First-principles data

crystal  symmetry  system  functional  remark  result
orthorhombic SnGeO4  Cmmm, #65  +2.4% isotropic strain within the (100) plane  CHGNet 0.3.0+D3(BJ) (machine-learned potential)  -  energy relative to the unstrained cell 14.12 meV/atom; mean in-plane stress, positive in tension 8.482 GPa
CuZnO2  P3m1  +2% uniaxial strain along [1-100], other dimensions held  PET-OMat-S (machine-learned potential)  -  energy relative to the unstrained cell 2.678 meV/atom; uniaxial stress, positive in tension 3.360 GPa
tetragonal Y4AuZn  P4/mmm, #123  biaxially strained by +2.4% in the (001) plane, cell otherwise fixed  MACE-MPA-0 (machine-learned potential)  -  energy relative to the unstrained cell 11.07 meV/atom; mean in-plane stress, positive in tension 2.623 GPa
delafossite CuAlO2  R-3m, #166  uniaxial ε_[0001] = +2%, ε_⊥ = 0  DFT (LDA)  -  energy relative to the unstrained cell 7.108 meV/atom; uniaxial stress, positive in tension 11.90 GPa
D019 Ti3In  P63/mmc, #194  uniaxially strained by +0.5% along [1-100]  SevenNet-l3i5 (machine-learned potential)  -  energy relative to the unstrained cell 0.063 meV/atom; uniaxial stress, positive in tension 0.232 GPa
monoclinic BiBr3  P21/c, #14  uniaxially strained by +1% along [010]  r²SCAN+D3(BJ)  -  energy relative to the unstrained cell 0.179 meV/atom; uniaxial stress, positive in tension 0.184 GPa
WGaP  C2  +1.5% biaxial strain in the (001) plane  MACE-MPA-0 (machine-learned potential)  -  energy relative to the unstrained cell 4.069 meV/atom; mean in-plane stress, positive in tension 3.025 GPa
trigonal Hg3SSe2  P3m1, #156  uniaxially strained by +1% along [0001]  MACE-MPA-0 (machine-learned potential)  -  energy relative to the unstrained cell 0.501 meV/atom; uniaxial stress, positive in tension 0.546 GPa
trigonal Na2Ta2Se3S  P3m1, #156  +1% isotropic strain within the (0001) plane  SevenNet-l3i5 (machine-learned potential)  -  energy relative to the unstrained cell 2.095 meV/atom; mean in-plane stress, positive in tension 1.647 GPa
triclinic PdS6Br2  P-1, #2  uniaxially strained by -1% along [001]  r²SCAN+rVV10  -  energy relative to the unstrained cell 0.162 meV/atom; uniaxial stress, positive in tension -0.198 GPa
tetragonal GaIn4As2Sb3  I-4m2, #119  uniaxial ε_[100] = +3%, ε_⊥ = 0  DFT-r2SCAN  -  energy relative to the unstrained cell 7.236 meV/atom; uniaxial stress, positive in tension 2.464 GPa
tetragonal In3Ga2Sb5  I-4m2, #119  +4.5% [110]/[001] shear strain  SevenNet-l3i5 (machine-learned potential)  -  energy relative to the unstrained cell 3.596 meV/atom; shear stress 0.758 GPa
orthorhombic MnFe5CoNi  Immm, #71  +3% isotropic strain within the (001) plane  MEAM (force field)  -  energy relative to the unstrained cell 9.948 meV/atom; mean in-plane stress, positive in tension 4.648 GPa
rhombohedral PbBi2S4  R-3m, #166  biaxially strained by -3% in the (0001) plane, cell otherwise fixed  vdW-DF-C09  -  energy relative to the unstrained cell 20.09 meV/atom; mean in-plane stress, positive in tension -4.471 GPa
tetragonal Sr2Pd4As3Pb  P-4m2, #115  -1.5% isotropic strain within the (110) plane  DFT-r2SCAN  doubtful  energy relative to the unstrained cell 3.289 meV/atom
K3NaNb4O12  Im-3m  -3.6% biaxial strain in the (111) plane  DFT-PBEsol  -  energy relative to the unstrained cell 35.83 meV/atom; mean in-plane stress, positive in tension -12.75 GPa
rhombohedral RbKCl2F12  R-3, #148  +2% isotropic strain within the (11-20) plane  DFT-PBEsol  -  energy relative to the unstrained cell 0.202 meV/atom; mean in-plane stress, positive in tension 0.567 GPa
cubic Li6PO5I  F-43m, #216  +3% isotropic strain within the (001) plane  DFT-r2SCAN  -  energy relative to the unstrained cell 6.808 meV/atom; mean in-plane stress, positive in tension 3.460 GPa
C24H18N6  P-1  +2.4% biaxial strain in the (010) plane, other dimensions held  PET-OMat-S+D3(BJ) (machine-learned potential)  -  energy relative to the unstrained cell 1.175 meV/atom; mean in-plane stress, positive in tension 0.466 GPa
vacancy-ordered double perovskite Rb2PtCl6  -  +1% isotropic strain within the (001) plane  r²SCAN+D3(BJ)-ATM  -  energy relative to the unstrained cell 0.445 meV/atom; mean in-plane stress, positive in tension 0.260 GPa
monoclinic Pb3SnTe4  C2/m, #12  biaxially strained by +1% in the (001) plane, cell otherwise fixed  CHGNet 0.3.0 (machine-learned potential)  -  energy relative to the unstrained cell 1.564 meV/atom; mean in-plane stress, positive in tension 0.696 GPa
tetragonal Ca2B2SiO7  P-421m, #113  uniaxial ε_[100] = +2%, ε_⊥ = 0  PET-OMAD-S (machine-learned potential)  -  energy relative to the unstrained cell 3.567 meV/atom; uniaxial stress, positive in tension 5.582 GPa
β-GaS  P63/mmc  +1.5% uniaxial strain along [11-20]  CHGNet 0.3.0+D3(BJ) (machine-learned potential)  -  energy relative to the unstrained cell 1.010 meV/atom; uniaxial stress, positive in tension 0.932 GPa
rhombohedral Mg2RhCuO6  R3, #146  uniaxial ε_[11-20] = +3%, ε_⊥ = 0  SevenNet-l3i5 (machine-learned potential)  -  energy relative to the unstrained cell 6.411 meV/atom; uniaxial stress, positive in tension 6.480 GPa
RbGaHf2O6  P4/mmm  +4.5% biaxial strain in the (110) plane  MACE-MPA-0+D3(BJ) (machine-learned potential)  -  energy relative to the unstrained cell 47.76 meV/atom; mean in-plane stress, positive in tension 10.62 GPa
hexagonal Pd2Sn3  P63/mmc, #194  -3% isotropic strain within the (10-10) plane  SevenNet-l3i5 (machine-learned potential)  -  energy relative to the unstrained cell 8.571 meV/atom; mean in-plane stress, positive in tension -1.999 GPa
cubic Cs6TeSO8F2  F-43m, #216  -1.5% isotropic strain within the (111) plane  PET-OMAD-S (machine-learned potential)  -  energy relative to the unstrained cell 1.345 meV/atom; mean in-plane stress, positive in tension -0.607 GPa
ScTiPd6  P4/mmm  -1% biaxial strain in the (001) plane  PET-OMat-S (machine-learned potential)  -  energy relative to the unstrained cell 2.113 meV/atom; mean in-plane stress, positive in tension -2.224 GPa
CrAl3  I4/mmm  +2% uniaxial strain along [001]  DFT (LDA)  not the ground state  energy relative to the unstrained cell 2.803 meV/atom; uniaxial stress, positive in tension 3.480 GPa
tetragonal BaFe2Se4  I4/m, #87  +1.5% isotropic strain within the (001) plane  PET-OMat-S (machine-learned potential)  not the ground state  energy relative to the unstrained cell 2.364 meV/atom; mean in-plane stress, positive in tension 0.984 GPa
cubic ZnN2O6  Pa-3, #205  uniaxially strained by -1.6% along [110]  PET-OMat-S+D3(BJ) (machine-learned potential)  -  energy relative to the unstrained cell 0.311 meV/atom; uniaxial stress, positive in tension -0.543 GPa
trigonal Te  P3121, #152  +3.6% [11-20]/[1-100] shear strain  MS-B86bl  -  energy relative to the unstrained cell 1.678 meV/atom; shear stress 0.436 GPa